Simulation summary

Q: What does DD-PBE0 on HSE06 geometries give for aluminum-site magnesium paired with aluminum-site magnesium (MgAl–MgAl) in aluminum nitride (charge -1, spin 1/2, about Cs symmetry, nucleus: N with 2 Al at 1.86 Å and 2 Mg at 2.07 to 2.14 Å, with the most spin)?
A: The ¹⁴N isotropic hyperfine coupling constant is 15.1 MHz, the axial part b of the ¹⁴N hyperfine interaction (A∥ = a_iso + 2b) is 33.0 MHz, the ¹⁴N nuclear quadrupole coupling constant is 5.77 MHz and the net spin within the atom's Voronoi cell is 0.708 electrons.